DFT results

Calculations on the first transition state for Al–P bond cleavage in Al(OH)2(H2O)-PH2 (AlP cluster model) by HBr in water (3 further explicit waters, etchant at 1 mol/L, its parts already together, a path on which the metal first binds the new group; at this point: H transfer) with B3LYP-D4/C-PCM yield an Al–P(leaving group) distance of 2.380 angstrom and an unsigned wavenumber of the imaginary mode of 1133 cm^-1.